Ni4In5Ga3 in P-43m was studied in r2SCAN, where its formation energy equals -0.19 eV per atom.
LaTaO₄ in P4̄m2, No. 115 was studied in PBE (remark: doubtful), where its electron effective mass equals 0.87 electron masses.
ordered In₀.₈Ga₀.₂P in I4̄m2, No. 119 was studied in PBE (remark: without LO-TO splitting), where its highest zone-center phonon equals 332 cm⁻¹.
ordered HgS₀.₅Te₀.₅ in P3m1, No. 156 (biaxially strained by -0.5% in the (0001) plane) was studied in PBEsol (remark: without LO-TO splitting), where its highest zone-center phonon equals 239 cm⁻¹.